Calculated properties

ωB97M-V/SMD//B3LYP-D4 with no outer waters gives [Fe(C3H6NO3)(H2O)4]2+ (solvent: water) (octahedral, sextet, ligand bound by 1 alcohol O and 1 carboxyl O, protonated at amine N; ligand, in any protonation state: L-serinate) a Wiberg bond order from Fe to the ligand's alcohol O of 0.68, a WBI(Fe–O_carboxyl) of 0.33, a lowest Fe–OH2 Wiberg bond index of 0.16 and a max. WBI(Fe–OH2) of 0.21.